compound & space group & theory & m_e* [m0] \\
\hline
hexagonal sodium barium palladium hydride NaBaPdH₃ & P6₃/mmc & r²SCAN & 0.52 \\
orthorhombic ordered Rb₀.₅Na₀.₅CuI₂ & I222 & r²SCAN+rVV10 & 1.20 \\
CrO3 & C2/c & r²SCAN+rVV10 & 13.00 \\
tetragonal NbP₂Se₈ & P-4n2 & r²SCAN+rVV10 & 2.20 \\